formula & case & method & remark & result \\
\hline
hafnon (HfSiO₄) & Hf-site Au, using elemental reference phases for the atomic chemical potentials & hybrid DFT (HSE06) & a hybrid suits this metal reservoir poorly; not checked against measurements & ΔEf(q = -1) with the Fermi energy at the VBM 17.21 eV; ΔEf(q = -2) with the Fermi energy at the VBM 20.01 eV; ΔEf(q = -3) with the Fermi energy at the VBM 24.90 eV \\
zincblende GaSb & Ga-site Gd, dopant-favourable growth limit, (Δμ_Gd, Δμ_Ga) = (-2.83, -0.42) eV with respect to the elements & r2SCAN+rVV10 with HSE06 band edges & an unsure finite-size correction; the defect may not keep this charge in a larger cell; the guest's 4f shell is frozen; not checked against measurements & ΔEf(q = +1) with the Fermi energy at the VBM 2.82 eV \\